Calculated properties

Formula & Symmetry & Method & Result \\
\hline
K$_{4}$UO$_{10}$P$_{2}$ & P4$_{2}$/nmc & DFT (r2SCAN) & average second-order on-site IFC of K atoms 36 N/m; average second-order on-site IFC of U atoms 775 N/m; average second-order on-site IFC of P atoms 979 N/m; average second-order on-site IFC of O atoms 291 N/m \\
Ca2GaTaO6 & P21/c & DFT (r2SCAN) & average second-order on-site IFC of Ca atoms 124 N/m; average second-order on-site IFC of Ga atoms 256 N/m; average second-order on-site IFC of Ta atoms 531 N/m; average second-order on-site IFC of O atoms 208 N/m \\
FeGa & R-3m & DFT (r2SCAN) & average second-order on-site IFC of Fe atoms 140 N/m; average second-order on-site IFC of Ga atoms 112 N/m \\
C10H14B2Cl4MnN2O4 & P-1 & r2SCAN+rVV10 & average second-order on-site IFC of Cl atoms 55 N/m \\
Tb(SO4)F·H2O & P21/c & DFT (r2SCAN) & average second-order on-site IFC of Tb atoms 239 N/m; average second-order on-site IFC of H atoms 281 N/m; average second-order on-site IFC of S atoms 1254 N/m; average second-order on-site IFC of O atoms 420 N/m; average second-order on-site IFC of F atoms 106 N/m \\
LiO3 & Imm2 & DFT (r2SCAN) & average second-order on-site IFC of Li atoms 37 N/m; average second-order on-site IFC of O atoms 290 N/m \\
B2 NiGa & Pm-3m & DFT (r2SCAN) & average second-order on-site IFC of Ni atoms 82 N/m; average second-order on-site IFC of Ga atoms 134 N/m \\
BaGeAs$_{2}$ & I$\bar{4}$2d & r2SCAN+rVV10 & average second-order on-site IFC of Ba atoms 54 N/m; average second-order on-site IFC of Ge atoms 166 N/m; average second-order on-site IFC of As atoms 118 N/m \\